{"compound": "alpha-quartz O2Si", "space_group": "P3_121", "system": "-3% biaxial strain in the (0001) plane, other dimensions held", "method": "Vashishta (force field)", "energy relative to the unstrained cell [meV/atom]": 6.635, "mean in-plane stress, positive in tension [GPa]": -3.012}